Simulation summary

| compound | symmetry | system | theory | remark | result | lab value |
|---|---|---|---|---|---|---|
| trigonal ZnS | P3m1, No. 156 | (0001) biaxial strain, ε = +1.2% | PBE | - | harmonic mean of the directional hole effective masses 0.398 m_e; E_strained − E_unstrained 2.333 meV/atom; mean in-plane stress (negative in compression) 1.696 GPa | unstrained ZnS (phase not stated): hole mass 0.57 m_e (average weighted mass) |
| SnMgO2 | P21/m | -1% biaxial strain in the (001) plane | PBEsol | - | harmonic mean of the directional hole effective masses 1.228 m_e; E_strained − E_unstrained 0.764 meV/atom; mean in-plane stress (negative in compression) -0.588 GPa | - |
| orthorhombic SnTiBa2O6 | Amm2, No. 38 | uniaxial strain ε = +2.4% along [001] | PBEsol+U | doubtful | harmonic mean of the directional hole effective masses 1.110 m_e | - |
| monoclinic InYCa2Te5 | P2_1, No. 4 | - | PBE | - | harmonic mean of the directional hole effective masses 0.310 m_e; Hill-averaged shear modulus G_H 13.12 GPa; aggregate Young's modulus Y (VRH) 34.48 GPa; ν (Hill average) 0.314; longitudinal wave velocity of the polycrystalline aggregate 3.059 km/s | - |
| tetragonal PbMgO2 | P4mm, No. 99 | - | LDA | - | harmonic mean of the directional hole effective masses 0.939 m_e | - |
| tetragonal SnZrPb2O6 | I4mm, No. 107 | with the lattice vectors of Pb2ZrTiO6 | vdW-DF-cx | - | harmonic mean of the directional hole effective masses 0.544 m_e | - |
| orthorhombic NbAlO4 | Pbcn, No. 60 | (001) biaxial strain, ε_∥ = +2.4%, ε_⊥ = 0 | r2SCAN | - | harmonic mean of the directional hole effective masses 1.538 m_e; E_strained − E_unstrained 19.77 meV/atom; mean in-plane stress (negative in compression) 12.46 GPa | - |
| Mg2GeSiO6 | R3 | +0.5% biaxial strain in the (0001) plane | PBEsol | - | harmonic mean of the directional hole effective masses 2.354 m_e; E_strained − E_unstrained 0.672 meV/atom; mean in-plane stress (negative in compression) 2.520 GPa | - |
| triclinic SnZrHf2O8 | P1, No. 1 | uniaxial strain ε = +0.8% along [001] | PBEsol | doubtful | harmonic mean of the directional hole effective masses 2.633 m_e | - |
| cubic Sc2O3 | Ia-3, No. 206 | sheared by +2.25% between the [001] and [110] axes | r2SCAN | doubtful | harmonic mean of the directional hole effective masses 1.729 m_e | - |
| rhombohedral GaB4N5 | R3m, No. 160 | (10-10) biaxial strain, ε = +1% | GFN1-xTB (tight binding) | - | harmonic mean of the directional hole effective masses 2.883 m_e; E_strained − E_unstrained 2.894 meV/atom; mean in-plane stress (negative in compression) 6.506 GPa | - |
| orthorhombic ZnSnO2 | Aem2, No. 39 | - | LDA | doubtful | harmonic mean of the directional hole effective masses 1.661 m_e | - |
| Na3Li2F5 | R-3m | +4.5% uniaxial strain along [0001], other dimensions held | PBE | - | harmonic mean of the directional hole effective masses 2.721 m_e | - |
| tetragonal AlScLu2O6 | I4/m, No. 87 | at 4 gigapascals | PBEsol | doubtful | harmonic mean of the directional hole effective masses 1.321 m_e | - |
| orthorhombic Sn2SiGeO8 | Pmmm, No. 47 | +1% [100] uniaxial strain, lateral dimensions fixed | r2SCAN | - | harmonic mean of the directional hole effective masses 1.743 m_e; E_strained − E_unstrained 1.357 meV/atom; σ_uniaxial (tensile > 0) 4.751 GPa | - |
| NaAgCl2 | P-3m1 | - | LDA | - | harmonic mean of the directional hole effective masses 1.206 m_e | - |
| monoclinic Hf2PbBaO6 | Pm, No. 6 | - | PBE | - | harmonic mean of the directional hole effective masses 0.684 m_e | - |
| trigonal AlGa5P4As2 | P3m1, No. 156 | uniaxial strain ε = -1.6% along [11-20] | PBE | - | harmonic mean of the directional hole effective masses 0.173 m_e; E_strained − E_unstrained 2.070 meV/atom; σ_uniaxial (tensile > 0) -1.819 GPa | - |
| orthorhombic GeSnO4 | Cmmm, No. 65 | - | TASK | - | harmonic mean of the directional hole effective masses 1.296 m_e | - |
| cubic GeSn5N8 | F-43m, No. 216 | uniaxial strain ε = -3% along [001] | PBEsol | doubtful | harmonic mean of the directional hole effective masses 0.733 m_e | - |
| rhombohedral Mg5S4Se | R3m, No. 160 | - | PBEsol | - | harmonic mean of the directional hole effective masses 0.698 m_e | - |
| rhombohedral SnPbPSb | R3m, No. 160 | - | PBE+D3(BJ) | - | harmonic mean of the directional hole effective masses 0.263 m_e | - |
| rhombohedral Al6GaP7 | R3m, No. 160 | - | PBEsol | - | harmonic mean of the directional hole effective masses 0.416 m_e | - |
| monoclinic Ga3SeS2 | C2/m, No. 12 | (010) biaxial strain, ε = +1.6% | r2SCAN+rVV10 | - | harmonic mean of the directional hole effective masses 0.394 m_e | - |
| YI3 | - | sheet | PBE | doubtful | harmonic mean of the directional hole effective masses 0.607 m_e | - |
| trigonal Ga4TeSe3 | P3m1, No. 156 | uniaxial strain ε = +1.5% along [1-100] | PBE+D3(BJ) | - | harmonic mean of the directional hole effective masses 0.123 m_e; E_strained − E_unstrained 1.304 meV/atom; σ_uniaxial (tensile > 0) 1.143 GPa | - |
| monoclinic Al5GaP6 | Cm, No. 8 | (100) biaxial strain, ε_∥ = +3%, ε_⊥ = 0 | LDA | - | harmonic mean of the directional hole effective masses 0.300 m_e | - |
| Zr2HfO6 | P-3m1 | - | PBE | - | harmonic mean of the directional hole effective masses 0.718 m_e | - |
| trigonal Mg3CdS3Te | P3m1, No. 156 | (0001) biaxial strain, ε = +2% | r2SCAN | - | harmonic mean of the directional hole effective masses 0.526 m_e; E_strained − E_unstrained 5.270 meV/atom; mean in-plane stress (negative in compression) 1.664 GPa | - |
| monoclinic SnGe3Se2S2 | Pm, No. 6 | (001) biaxial strain, ε = -1.5% | GLLB-SC | - | harmonic mean of the directional hole effective masses 0.375 m_e | - |
| SrTiO3 | P63/mmc | +3.6% biaxial strain in the (0001) plane | PBE | - | harmonic mean of the directional hole effective masses 1.588 m_e; E_strained − E_unstrained 27.48 meV/atom; mean in-plane stress (negative in compression) 9.470 GPa | - |
| orthorhombic MoBi2O6 | Cmce, No. 64 | - | GLLB-SC | doubtful | harmonic mean of the directional hole effective masses 2.412 m_e | - |